{"formula": "LaPd4P2", "sg": "P42/mnm", "case": "P_Pd×, 28-atom host supercell, chemical potentials taken from the elemental phases", "xc": "GGA-PBEsol", "formation enthalpy [eV]": 0.76}
{"formula": "Ta3Pd7Au2", "sg": "I4/mmm", "case": "neutral Au-on-Pd antisite (next to 2 Au, 6 Pd and 4 Ta), 24-atom cell, from the pure elements", "xc": "PET-OMAD-S (machine-learned potential)", "formation enthalpy [eV]": 0.65}
{"formula": "Nb2AuC", "sg": "R-3m", "case": "v_Nb×, 28-atom host supercell, chemical potentials taken from the elemental phases", "xc": "r²SCAN", "formation enthalpy [eV]": 3.45}
{"formula": "orthorhombic UB2C", "case": "B_C×, 32-atom host supercell, chemical potentials taken from the elemental phases", "xc": "PET-OMat-S (machine-learned potential)", "formation enthalpy [eV]": 1.06}
{"formula": "Zr2TiGeO8", "sg": "Cmm2", "case": "v_Zr× (site 2 of 2), 24-atom host supercell, chemical potentials taken from the elemental phases", "xc": "vdW-DF", "remark": "doubtful: it includes the strain energy of another functional's geometry", "formation enthalpy [eV]": 15.24}
{"formula": "Ga4AlAs2Sb3", "sg": "Cm", "case": "neutral Ga-on-Sb antisite (site 2 of 3), 30-atom cell, from the pure elements", "xc": "DFT-LDA", "remark": "doubtful: it includes the strain energy of another functional's geometry", "formation enthalpy [eV]": 1.38}
{"formula": "NaAgGa2S4", "sg": "I-4", "case": "neutral Ga vacancy (site 2 of 2), 32-atom cell, from the pure elements", "xc": "MACE-MPA-0 (machine-learned potential)", "formation enthalpy [eV]": 4.55}
{"formula": "FeCoSn4", "sg": "I422", "case": "v_Co×, 24-atom host supercell, chemical potentials taken from the elemental phases", "xc": "GGA-PBEsol", "formation enthalpy [eV]": 0.50}
{"formula": "Mo2RuTe4", "sg": "P1", "case": "Te_Mo× (site 3 of 4), 28-atom host supercell, chemical potentials taken from the elemental phases", "xc": "HSE", "remark": "doubtful: it includes the strain energy of another functional's geometry", "formation enthalpy [eV]": 3.92}
{"formula": "Zr6PdTe2", "sg": "P31m", "case": "neutral Zr vacancy (11-fold site), 27-atom cell, from the pure elements", "xc": "HSE", "remark": "doubtful: it includes the strain energy of another functional's geometry", "formation enthalpy [eV]": 2.05}
{"formula": "Al7As5Sb2", "sg": "I-4m2", "case": "v_Sb×, 28-atom host supercell, chemical potentials taken from the elemental phases", "xc": "HSE", "remark": "doubtful: it includes the strain energy of another functional's geometry", "formation enthalpy [eV]": 3.78}
{"formula": "LaYGa2Al2", "sg": "P-3m1", "case": "La_i×, 24-atom host supercell, chemical potentials taken from the elemental phases", "xc": "OFR2", "remark": "doubtful: it includes the strain energy of another functional's geometry", "formation enthalpy [eV]": 1.56}
{"formula": "Ga3Al4P7", "sg": "R3", "case": "v_Al× (site 1 of 2), 28-atom host supercell, chemical potentials taken from the elemental phases", "xc": "r²SCAN", "formation enthalpy [eV]": 5.37}
{"formula": "Sn2SiGe3", "sg": "I-4m2", "case": "Ge_Sn×, 30-atom host supercell, chemical potentials taken from the elemental phases", "xc": "rev-vdW-DF2", "remark": "doubtful: it includes the strain energy of another functional's geometry", "formation enthalpy [eV]": -0.19}
{"formula": "K3NaZn2Sn2", "sg": "Pm", "case": "neutral H interstitial, 32-atom cell, from the pure elements", "xc": "MACE-MPA-0+D3(BJ) (machine-learned potential)", "formation enthalpy [eV]": 0.04}
{"formula": "KSr2InBr6", "sg": "R3", "case": "neutral Sr vacancy (site 1 of 2), 30-atom cell, from the pure elements", "xc": "r²SCAN", "formation enthalpy [eV]": 5.11}
{"formula": "PuTe2", "sg": "P4/nmm", "case": "neutral Pu vacancy, 24-atom cell, Te-rich", "xc": "rVV10", "remark": "doubtful: it includes the strain energy of another functional's geometry", "formation enthalpy [eV]": 0.49}
{"formula": "TaWS4", "sg": "R3m", "case": "Ta_W×, 24-atom host supercell, chemical potentials taken from the elemental phases", "xc": "DFT-LDA", "remark": "doubtful: it includes the strain energy of another functional's geometry", "formation enthalpy [eV]": -0.80}
{"formula": "Cd7HgS2Se6", "sg": "P3m1", "case": "Hg_S× (next to 3 Cd and 1 Hg), 32-atom host supercell, chemical potentials taken from the elemental phases", "xc": "r2SCAN+D3(BJ)", "remark": "doubtful: it includes the strain energy of another functional's geometry", "formation enthalpy [eV]": 3.48}
{"formula": "Ag6SnSb", "sg": "P4/mmm", "case": "v_Sb×, 32-atom host supercell, chemical potentials taken from the elemental phases", "xc": "WC", "remark": "doubtful: it includes the strain energy of another functional's geometry", "formation enthalpy [eV]": 1.51}
{"formula": "La2Pd3InSn4", "sg": "P-4m2", "case": "neutral In-on-Sn antisite (site 1 of 3), 30-atom cell, from the pure elements", "xc": "WC", "remark": "doubtful: it includes the strain energy of another functional's geometry", "formation enthalpy [eV]": 0.15}
{"formula": "LaNiRhSn2", "sg": "P4/nmm", "case": "v_Rh×, 30-atom host supercell, chemical potentials taken from the elemental phases", "xc": "MACE-MPA-0 (machine-learned potential)", "formation enthalpy [eV]": 1.08}
{"formula": "Sc6PtSe5", "sg": "C2/m", "case": "neutral Se vacancy (site 1 of 3), 36-atom cell, from the pure elements", "xc": "HSE", "remark": "doubtful: it includes the strain energy of another functional's geometry", "formation enthalpy [eV]": 4.42}
{"formula": "La2PdGe2", "sg": "C2/m", "case": "H_i×, 30-atom host supercell, chemical potentials taken from the elemental phases", "xc": "PET-MAD-S 1.6 (machine-learned potential)", "formation enthalpy [eV]": -0.65}